Simulation summary

W3CrS8 (space group P-6m2) was studied in r2SCAN+rVV10 (remark: may be too low, without LO-TO splitting), where its highest phonon frequency equals 444 cm-1.
Within r2SCAN+SOC, electrons in the conduction band of Bi2WO6 (bismuth tungstate) (space group C2/m) is found to have a Seebeck coefficient at 900 K (doping 1e+18 per cm³) of -769 μV/K, a Seebeck coefficient at 900 K (doping 1e+19 per cm³) of -570 μV/K, a Seebeck coefficient at 900 K (doping 1e+20 per cm³) of -372 μV/K and a Seebeck coefficient at 900 K (doping 1e+21 per cm³) of -174 μV/K.
Within r2SCAN+U, MnCa2GeO6 (space group P21/c) (at 600 K) is found to have a lattice thermal conductivity (a) of 4.0 W/(m K), a lattice thermal conductivity (b) of 4.0 W/(m K) and a lattice thermal conductivity (c) of 4.2 W/(m K).
Within r2SCAN+rVV10, GaSiAsS (space group P3m1) (at 300 K) is found to have a median speed (heat carriers along the best direction) of 2.3 km/s and a median lifetime (heat carriers along the best direction) of 40 ps.
Within r2SCAN, SnP2N4 (space group Cmm2) is found to have a rms displacement at 298 K (Sn, a) of 0.078 Å, a rms displacement at 298 K (Sn, b) of 0.072 Å, a rms displacement at 298 K (Sn, c) of 0.079 Å, a rms displacement at 298 K (P, a) of 0.056 Å, a rms displacement at 298 K (P, b) of 0.057 Å and a rms displacement at 298 K (P, c) of 0.058 Å.
Within r2SCAN+SOC, electrons in the conduction band of AlZn2CuTe4 (space group I-42m) is found to have a highest power factor over relaxation time (300 K) of 18 ×10¹⁰ W/(m K² s), a highest power factor over relaxation time (600 K) of 58 ×10¹⁰ W/(m K² s) and a highest power factor over relaxation time (900 K) of 100 ×10¹⁰ W/(m K² s).
V3WP6O24 (space group P1) was studied in r2SCAN+U and HSE06, where its strongest infrared line equals 876 cm-1, its strongest infrared line's intensity equals 5131 km/mol, its total infrared intensity equals 61493 km/mol and its highest polar longitudinal frequency equals 1268 cm-1.
Within PBEsol+SOC, Ga2AuPtLa (space group P4/nmm) is found to have a superconducting gap of 0.37 meV, a gap spread of 18 %, a London penetration depth of 63 nm, a coherence length of 150 nm, a Sommerfeld coefficient with phonon enhancement of 12 mJ/(K² mol of formula units) and a states of both spins at Fermi level of 0.59 per eV per atom.